{"compound": "non-crystalline SiO2 with 4.1 surface OH groups per square nanometer", "system": "RuO4 adsorbed on a full inhibitor layer of pivalic acid (bound by tBuCOOH + OH* → C5H9O2* + H2O; 2.8 per nm²), less one molecule per cell,, surface cell area 1.45 nm²", "method": "transition-state theory on optB88-vdW//r2SCAN+rVV10", "remark": "not checked against measurements; one patch of a glass that a learned potential made; the slab has a lower form; with estimated vibrations", "Arrhenius activation energy of molecular desorption at 250 °C [eV]": 0.55, "log10 of the rate constant for non-dissociative desorption in s⁻¹ at 150 °C": 8.8, "log10 of the rate constant for non-dissociative desorption in s⁻¹ at 250 °C": 10.1, "log10 of the rate constant for non-dissociative desorption in s⁻¹ at 350 °C": 11.0}
{"compound": "bare (110) face of tungsten", "system": "isopropoxodimethylaluminium adsorbed, surface cell area 1.13 nm²", "method": "transition-state theory on rev-vdW-DF2//r2SCAN+rVV10", "remark": "this method missed its lab check on desorption", "Arrhenius activation energy of molecular desorption at 250 °C [eV]": 2.53, "log10 of the rate constant for non-dissociative desorption in s⁻¹ at 150 °C": -10.2, "log10 of the rate constant for non-dissociative desorption in s⁻¹ at 250 °C": -4.4, "log10 of the rate constant for non-dissociative desorption in s⁻¹ at 350 °C": -0.5, "log10 of the rate constant for non-dissociative desorption in s⁻¹ at 450 °C": 2.3}
{"compound": "bare noncrystalline Al2O3", "system": "bis(ethylcyclopentadienyl)ruthenium adsorbed on a full inhibitor layer of (dimethylamino)trimethylsilane (bound by SiMe3(NMe2) → SiC4H12N* + CH3*; 0.9 per nm²), surface cell area 1.11 nm²", "method": "transition-state theory on HSE06-D3(BJ)//r2SCAN+rVV10", "remark": "not checked against measurements; one patch of a glass that a learned potential made; with estimated vibrations", "Arrhenius activation energy of molecular desorption at 250 °C [eV]": 1.28, "log10 of the rate constant for non-dissociative desorption in s⁻¹ at 150 °C": 3.0, "log10 of the rate constant for non-dissociative desorption in s⁻¹ at 250 °C": 5.9, "log10 of the rate constant for non-dissociative desorption in s⁻¹ at 350 °C": 7.9}
{"compound": "Ru(0001)-(2×2)-O (0.25 ML, hcp sites)", "system": "MoOCl4 adsorbed, surface cell area 1.01 nm²", "method": "transition-state theory on r2SCAN+rVV10", "remark": "not checked against measurements", "Arrhenius activation energy of molecular desorption at 250 °C [eV]": 3.41, "log10 of the frequency factor for molecular desorption in s⁻¹ at 250 °C": 18.0, "log10 of the rate constant for non-dissociative desorption in s⁻¹ at 150 °C": -22.6, "log10 of the rate constant for non-dissociative desorption in s⁻¹ at 250 °C": -14.8, "log10 of the rate constant for non-dissociative desorption in s⁻¹ at 350 °C": -9.5, "log10 of the rate constant for non-dissociative desorption in s⁻¹ at 450 °C": -5.8}
{"compound": "amorphous Si3N4 with 4.3 NH2 and 4.3 NH per nm²", "system": "RuO4 adsorbed on a full inhibitor layer of butyltrihydroxysilane (bound by Si(nBu)(OH)3 + NH2* → SiC4H11O3* + NH3; 3.4 per nm²), less one molecule per cell,, 1.16 nm² cell", "method": "transition-state theory on optB88-vdW//r2SCAN+rVV10", "remark": "not checked against measurements; one patch of a glass that a learned potential made; the reference layer relaxed to a lower form; the slab has a lower form; with estimated vibrations", "Arrhenius activation energy of molecular desorption at 250 °C [eV]": 0.84, "log10 of the rate constant for non-dissociative desorption in s⁻¹ at 150 °C": 5.4, "log10 of the rate constant for non-dissociative desorption in s⁻¹ at 250 °C": 7.3, "log10 of the rate constant for non-dissociative desorption in s⁻¹ at 350 °C": 8.6}
{"compound": "bare (110) face of molybdenum", "system": "bis(tert-butylimido)bis(dimethylamido)molybdenum adsorbed on a full inhibitor layer of acetic acid (bound by AcOH → C2H3O* + O* + ½ H2; 3.9 per nm²), less one molecule per cell,, surface cell area 1.54 nm²", "method": "transition-state theory on r2SCAN+rVV10", "remark": "not checked against measurements; with estimated vibrations", "Arrhenius activation energy of molecular desorption at 250 °C [eV]": 1.18, "log10 of the frequency factor for molecular desorption in s⁻¹ at 250 °C": 19.7, "log10 of the rate constant for non-dissociative desorption in s⁻¹ at 150 °C": 5.7, "log10 of the rate constant for non-dissociative desorption in s⁻¹ at 250 °C": 8.4, "log10 of the rate constant for non-dissociative desorption in s⁻¹ at 350 °C": 10.2}
{"compound": "clean TiN(100) surface", "system": "MoCl5 adsorbed on a full inhibitor layer of pyridine (bound by pyridine → C5H4N* + ½ H2; 4.5 per nm²), surface cell area 1.78 nm²", "method": "transition-state theory on optB88-vdW//r2SCAN+rVV10", "remark": "not checked against measurements; each molecule is taken to wait as the bound ion; its electronic state is in doubt; the adsorbed precursor is ionized, so this holds only at about one per cell; with estimated vibrations", "Arrhenius activation energy of molecular desorption at 400 °C [eV]": 2.09, "log10 of the rate constant for non-dissociative desorption in s⁻¹ at 250 °C": -3.3, "log10 of the rate constant for non-dissociative desorption in s⁻¹ at 400 °C": 1.2, "log10 of the rate constant for non-dissociative desorption in s⁻¹ at 550 °C": 4.0}
{"compound": "bare (111) face of platinum", "system": "tricarbonyl(trimethylenemethane)ruthenium adsorbed on a full inhibitor layer of bis(dimethylamino)dimethylsilane (bound by SiMe2(NMe2)2 → SiC6H17N2* + ½ H2; 1.2 per nm²), surface cell area 1.67 nm²", "method": "transition-state theory on rev-vdW-DF2//r2SCAN+rVV10", "remark": "not checked against measurements; with estimated vibrations", "Arrhenius activation energy of molecular desorption at 250 °C [eV]": 1.62, "log10 of the rate constant for non-dissociative desorption in s⁻¹ at 150 °C": -0.4, "log10 of the rate constant for non-dissociative desorption in s⁻¹ at 250 °C": 3.3, "log10 of the rate constant for non-dissociative desorption in s⁻¹ at 350 °C": 5.8}